Formula, Method, Remark, "Step-foot adsorption energy, E_ads = E(slab+atom) − E(slab) − E(atom) [eV]"
isolated Zn adatom on Hf(0001) at an A step (square microfacet), PBEsol, the same calculation in r2SCAN+rVV10 missed its lab check on metal adatoms, -2.252
lone Ta adatom at a step of Ir(100) whose edge runs along a close-packed row, PBEsol, the same calculation in r2SCAN+rVV10 missed its lab check on metal adatoms, -10.460